Simulation summary

compound	symmetry	case	functional	remark	result
Zn<sub>3</sub>Pt<sub>3</sub>Zr<sub>2</sub>Hf	No. 38	-	rSCAN	-	N(E) within ~0.4 eV of E<sub>F</sub> 0.591 states/eV per atom
ZrScLaMgO	No. 47	-	r2SCAN	-	N(E) within ~0.4 eV of E<sub>F</sub> 0.732 states/eV per atom; frequency of the highest optical mode at Γ in the computed cell 416.4 cm^-1
InAlZnY<sub>3</sub>	No. 139	-	PBEsol	-	N(E) within ~0.4 eV of E<sub>F</sub> 0.597 states/eV per atom; G<sub>H</sub> 38.32 GPa; Young's modulus (Voigt–Reuss–Hill average) 96.72 GPa; frequency of the highest optical mode at Γ in the computed cell 236.1 cm^-1; enthalpy of mixing ΔH<sub>mix</sub> from the P4/mmm end members Y<sub>3</sub>ZnAl<sub>2</sub> and Y<sub>3</sub>ZnIn<sub>2</sub> 10.12 meV per atom; VRH Poisson's ratio 0.262
AgCuCa<sub>10</sub>	No. 139	+2.4% biaxial strain in the (110) plane	LDA	-	N(E) within ~0.4 eV of E<sub>F</sub> 1.059 states/eV per atom; strain energy 6.289 meV per atom; mean in-plane stress σ<sub>∥</sub> (positive = tensile) 1.129 GPa
Pt<sub>3</sub>Ag<sub>3</sub>Y<sub>2</sub>P<sub>2</sub>	No. 42	-	WC	-	N(E) within ~0.4 eV of E<sub>F</sub> 0.413 states/eV per atom; enthalpy of mixing ΔH<sub>mix</sub> from the P4mm end members YPt<sub>3</sub>P and YAg<sub>3</sub>P 86.45 meV per atom
In<sub>2</sub>Co<sub>6</sub>CN	No. 225	-	SOGGA	-	N(E) within ~0.4 eV of E<sub>F</sub> 0.869 states/eV per atom; near-E<sub>F</sub> spin polarization -18.73 %; frequency of the highest optical mode at Γ in the computed cell 697.9 cm^-1; maximum local spin moment 0.721 Bohr magnetons; enthalpy of mixing ΔH<sub>mix</sub> from the Pm-3m end members Co<sub>3</sub>InN and Co<sub>3</sub>InC 9.058 meV per atom
TiNb2CoIr2Al6	Cmmm	-	SCAN	-	N(E) within ~0.4 eV of E<sub>F</sub> 0.359 states/eV per atom
ZrTaAlC	Cm	-	r2SCAN	-	N(E) within ~0.4 eV of E<sub>F</sub> 0.329 states/eV per atom; frequency of the highest optical mode at Γ in the computed cell 652.4 cm^-1; enthalpy of mixing ΔH<sub>mix</sub> from the R3m end members Zr<sub>2</sub>AlC and Ta<sub>2</sub>AlC 4.407 meV per atom
PbFe<sub>2</sub>Ba<sub>3</sub>O<sub>9</sub>	No. 164	-	PBEsol+SOC	not the ground state	N(E) within ~0.4 eV of E<sub>F</sub> 0.290 states/eV per atom; maximum local spin moment 2.884 Bohr magnetons; maximum on-site orbital magnetic moment (absolute value) 0.022 Bohr magnetons
Ga<sub>5</sub>InSr<sub>4</sub>Si<sub>2</sub>	No. 44	-	HSE06	-	N(E) within ~0.4 eV of E<sub>F</sub> 0.297 states/eV per atom
Zn<sub>2</sub>MgBaGe<sub>2</sub>	No. 12	-	BEEF-vdW	-	N(E) within ~0.4 eV of E<sub>F</sub> 0.228 states/eV per atom
ScHf3Zr	Cm	-	r2SCAN	-	N(E) within ~0.4 eV of E<sub>F</sub> 1.339 states/eV per atom; frequency of the highest optical mode at Γ in the computed cell 201.2 cm^-1; enthalpy of mixing ΔH<sub>mix</sub> from the I4/m end members ScZr<sub>4</sub> and ScHf<sub>4</sub> 0.290 meV per atom
Y<sub>2</sub>B<sub>3</sub>C	No. 44	-	PBEsol	-	N(E) within ~0.4 eV of E<sub>F</sub> 0.230 states/eV per atom; frequency of the highest optical mode at Γ in the computed cell 789.6 cm^-1
Rh<sub>2</sub>RuCuZr<sub>8</sub>	No. 139	-	HSE06	-	N(E) within ~0.4 eV of E<sub>F</sub> 0.554 states/eV per atom
V<sub>3</sub>HfC<sub>4</sub>	No. 221	-	HSE06	-	N(E) within ~0.4 eV of E<sub>F</sub> 0.388 states/eV per atom; G<sub>H</sub> 220.2 GPa; Young's modulus (Voigt–Reuss–Hill average) 531.8 GPa; frequency of the highest optical mode at Γ in the computed cell 837.4 cm^-1; enthalpy of mixing ΔH<sub>mix</sub> from the Fm-3m end members HfC and VC 183.2 meV per atom; VRH Poisson's ratio 0.208
NbHfN<sub>2</sub>	No. 164	2 + 2 superlattice	rMGGAC	-	N(E) within ~0.4 eV of E<sub>F</sub> 0.232 states/eV per atom